interstitial C near the interface of amorphous Al2O3 on amorphous InGaZn4O7, 1.3 Å into the amorphous Al2O3 from interface 2, bonded to 2 O + 1 Zn at charge +2, bonded to 1 Al + 1 In + 2 O at charge 0 by DFT-HSE06 (remark: one site in one model; one charge is only metastable; includes a wider rearrangement of the stack; not converged with the cell's size; its depth differs with its charge; this method missed its lab check) -> +2/0 trap level above the valence band edge of amorphous Al2O3 2.86 eV, EC − Et (+2/0, a-Al2O3) 2.58 eV
amorphous In-Zn oxide (In:Zn = 5:1), In atom (bonded to 6 O; 3.13 Å from the defect) at interstitial H (charge -1; as a hydroxyl; nearest metals Zn at 2.2 Å, In at 2.4 Å, In at 2.5 Å, In at 2.7 Å and In at 3.1 Å) by HSE06 on r2SCAN geometries (remark: such values missed their lab check, which had only other elements; a learned potential made the glass; the structure isn't a minimum in HSE06; it may ionize in a larger cell; metals trap two of the electrons, and in HSE06 such forms are almost never as stable as charge +1; includes a lasting rearrangement of the glass) -> ¹¹⁵In C_Q -250 MHz
monoclinic ZrO2 (#14), N_O–F_O center, charge -1, spin 1/2, on the O site with 4 Zr at a mean 2.21 Å and the O site with 3 Zr at a mean 2.09 Å, about C1 symmetry, nucleus: F with 3 Zr at 2.18 to 2.31 Å, part of the defect, 2.18 Å from the atom with the most spin by DFT-HSE06 -> N↑ − N↓ in the atom's Voronoi cell 0.011 electrons, PAW-sphere p spin population of the atom 0.002 electrons
Ge(001)-(2×1), bare except at the reaction site, reaction AsH2* → AsH* + H* (decomposition of an adsorbed fragment; the group's H moves to a surface Ge atom that is three or more bonds from its site, and its As atom bonds to a surface Ge atom that is two bonds from its site) at the two atoms of one dimer (Ge-AsH2 and Ge-H), lateral cell area of 2.56 nm² by r2SCAN+rVV10 (remark: other bonds change too; the saddle covers only part of the step) -> zero-point correction to the activation barrier -0.10 eV
amorphous ternary oxide containing gallium and zinc in a mole ratio of 1 to 1, Zn atom (bonded to 4 O; 3.58 Å from the defect) at interstitial H (charge -1; as a hydroxyl; nearest metals Zn at 2.6 Å, Ga at 2.6 Å, Zn at 2.7 Å, Zn at 2.8 Å and Ga at 2.9 Å) by DFT-r2SCAN (remark: such values missed their lab check; a learned potential made the glass; metals trap two of the electrons) -> ⁶⁷Zn C_Q 24.1 MHz, η (EFG) 0.65
cubic Y2O3, V_O–Zr_Y center, lowest-energy configuration for each charge state by DFT-HSE06 (remark: the spin is unsure; a doubtful electronic state; not checked against measurements) -> shift of the defect formation energy on -1.5% hydrostatic volume change, q = -1, Fermi level pinned at the valence band maximum 4 meV, shift of the defect formation energy on +1.5% hydrostatic volume change, q = -1, Fermi level pinned at the valence band maximum -10 meV, formation energy relative to the unstrained crystal at -2% biaxial strain in the (001) plane, most stable orientation, defect charge -1, Fermi energy at the valence band edge -44 meV, formation energy relative to the unstrained crystal at +2% biaxial strain in the (001) plane, most stable orientation, defect charge -1, Fermi energy at the valence band edge -89 meV, E_form(ε = -1%) − E_form(ε = 0), uniaxial σ ∥ [110], q = -1, EF = EV, lowest-energy orientation -40 meV, E_form(ε = +1%) − E_form(ε = 0), uniaxial σ ∥ [110], q = -1, EF = EV, lowest-energy orientation -42 meV
cubic HfC (#225), vacancy-assisted Sn migration, occupying the C lattice site, associated with a missing C atom by DFT-r2SCAN -> net atomic charge of Sn from Bader analysis, lowest-energy state -0.95 e, m_Sn, lowest-energy state 0 μ_B, ground-state relaxation volume 20.7 Å3, shortest Sn-Hf distance in the lowest-energy state 2.55 Å, shortest Sn-C distance in the lowest-energy state 3.26 Å
hcp Ru Σ13 (31-40)[0001] symmetric tilt grain boundary containing Ag, solute concentration at the boundary of 1 atom/0.83 nm² by DFT-PBEsol (remark: only its sign in r2SCAN was checked against measurements) -> free-surface minus interface segregation energy per solute atom (Rice-Wang, negative = embrittling), with the most stable site on either fracture surface -1.34 eV
adsorbed NiCl2 + adsorbed H → adsorbed NiCl + adsorbed HCl on Al-terminated NiAl(100) by harmonic transition-state theory on rev-vdW-DF2 (remark: this method missed its lab check on barriers; freeing the products takes more than this barrier; only an estimate, as no saddle converged; a reactant or product has no intact minimum) -> log10 of the forward rate constant in site⁻¹ s⁻¹ at 200 °C and unit coverages -8.7, log10 of the forward rate constant in site⁻¹ s⁻¹ at 300 °C and unit coverages -4.8, log10 of the forward rate constant in site⁻¹ s⁻¹ at 400 °C and unit coverages -2.0
amorphous InGaZnO4, reaction Zn-O + HBr → Zn-Br + H-O of one molecule with one Zn-O bond, at one 1.92 Å bond picked for a low transition state, with the attacked Zn bonded to 4 O, and the leaving O to 2 Ga and 1 Zn at angles of 122° and 123° to the bond, in the product by r2SCAN+rVV10 (remark: a learned potential made the glass; other bonds change too; the molecule falls apart with no barrier; the attacked bond doesn't fully break) -> net charge on the attacked Zn by Bader partitioning 1.25 e, AIM charge on the departing oxygen atom -1.32 e, Bader charge q of the Br from the incoming molecule -0.59 e, QTAIM charge of the transferred H atom 0.63 e
orthorhombic (Pca2_1) Hf0.5Zr0.5O2(001) ferroelectric capacitor with Ti-terminated TiN(111) electrodes at zero bias, 8 cation planes thick, ordered alloy, rock-salt TiN strained to fit the film, abrupt single-domain model, polarization counted from cubic fluorite, with 1/6 O removed for each outermost cation at its top interface, at the top electrode by PBEsol with a finer k-mesh on r2SCAN+rVV10 geometries (remark: the same calculation in r2SCAN+rVV10 missed its lab check; a band edge is near the Fermi level in r2SCAN+rVV10, so carriers may spill into the film; electrons in the film probably pin an interface's barrier; includes any change in the interface's bonding) -> change in electron Schottky barrier height on polarization reversal (P away from minus toward the electrode) 0.47 eV
reaction Co(iPr-dad)2* → Co(CH3CH(CH3)NCHCNCH(CH3)CH3)(iPr-dad)* + H* on Si-terminated CoSi2(111) precovered with 4.0 CH3 per nm², 1.49 nm² cell, iPr-dad: 1,4-diisopropyl-1,4-diazabutadiene by rev-vdW-DF2 (remark: this method missed its lab check on clean surfaces' barriers; the layer rearranges into a higher form than its reference, and a lower one may exist) -> activation barrier relative to the adsorbed reactant 0.68 eV, transition-state energy relative to that on the clean surface, both referenced to the gas phase 0.37 eV
amorphous In2O3, In atom (neighbours O at 2.07, 2.12, 2.16, 2.27, 2.27 and 2.30 Å; nearest metal In at 3.09 Å; 2.69 Å from the defect) at interstitial H (charge +1; as a hydroxyl; nearest metals In at 2.4 Å, In at 2.4 Å, In at 2.5 Å, In at 2.7 Å and In at 3.5 Å) by HSE06 ΔSCF on r2SCAN geometries (remark: not checked against measurements; a learned potential made the glass; the structure isn't a minimum in HSE06; without the cell's charged background, about 0.2 eV higher per unit of positive charge) -> In 3d core-level shift (CLS) from the mean In binding energy in the pristine film 0.14 eV
a-In-Ga-Zn-O (In:Ga:Zn = 1:1:4) containing an O_i defect, site adopting a peroxide structure at charge 0, where one O sits 2.00 Å from Zn and 2.20 Å from In, and the other 1.97 and 1.99 Å from two Zn, electron chemical potential at the CBM, energies relative to ½O2 by HSE06 (relaxed in HSE06) (remark: a learned potential made the glass; not checked against measurements, and a related check on crystals missed; one site in one model; includes a lasting rearrangement of the glass) -> E_form, charge state -2 -1.30 eV
an interstitial O2 molecule in amorphous Ga-Zn oxide (Ga:Zn = 2:1) by DFT-r2SCAN (remark: a learned potential made the glass; not checked against measurements, and a related check on crystals missed) -> (0/-2) transition level SD over void-adjacent sites 0.30 eV, (0/-1) transition level SD over void-adjacent sites 0.39 eV, (-1/-2) transition level SD over void-adjacent sites 0.30 eV
the gas-phase dissociation YCl2(NHtBu) → YCl2 + NHtBu by ωB97M-V//ωB97X-D3(BJ) (remark: not checked against measurements) -> ΔE_diss(0 K) 4.15 eV